DFT results

RP-phase Sr$_4$Ti$_3$O$_{10}$ co-doped with 2 La and 2 Na at the Sr site per 2 f.u., lowest arrangement found, stress-free, space group Pc, the ideal Ruddlesden-Popper cell's axes a ≤ b | PBEsol on r2SCAN+rVV10 geometries (remark: not checked against measurements; the Ruddlesden-Popper cell can't hold tilts that may lower it; its symmetry isn't settled) | mean Born dynamical charge of oxygen in the a direction: -2.99 e | average Z*$_{bb}$(O): -2.99 e | site-averaged BEC of O along c: -2.62 e
MgO:Cd (rock salt, 1 Cd_Mg in 16 f.u.), σ = 0, SG Im-3m, axes labelled so that a$_{pc}$ ≤ b$_{pc}$ ≤ c$_{pc}$ | PBEsol on r2SCAN+rVV10 geometries (remark: not checked against measurements) | mean Born dynamical charge of oxygen in the a direction: -2.00 e | average Z*$_{bb}$(O): -2.00 e | site-averaged BEC of O along c: -2.00 e
a (101) superlattice of rutile TiO2 and ZrO2, 1 and 3 cation planes in turn, stress-free, space group Pc, the ideal rutile cell's axes | PBEsol on r2SCAN+rVV10 geometries (remark: not checked against measurements) | mean Born dynamical charge of oxygen in the a direction: -2.75 e | average Z*$_{bb}$(O): -2.82 e | site-averaged BEC of O along c: -3.29 e
KNbO$_3$ crystallized in a perovskite lattice, film orientation (110), biaxial strain +2%, space group Cm (No. 8), pseudocubic frame with a ≤ b | PBEsol on r2SCAN+rVV10 geometries (remark: not checked against measurements; functionals give different space groups; one mode may be slightly unstable) | mean Born dynamical charge of oxygen in the a direction: -3.00 e | average Z*$_{bb}$(O): -3.00 e | site-averaged BEC of O along c: -2.72 e